{"compound": "diffusion of Sb along the (10-11)[1-210] symmetric tilt GB in hcp Ru", "method": "r2SCAN", "remark": "this method missed its lab check", "energy of the substitutional Sb above the most stable state of Sb there [eV]": 0.00, "energy of the pair of substitutional Sb and a vacancy on Ru sites above the most stable state of Sb there [eV]": 1.35}
{"compound": "Sb lattice diffusion in face-centred cubic Rh", "method": "r2SCAN", "remark": "this method missed its lab check", "energy of the substitutional Sb above the most stable state of Sb there [eV]": 0.00, "energy of the pair of substitutional Sb and a vacancy on Rh sites above the most stable state of Sb there [eV]": 1.39}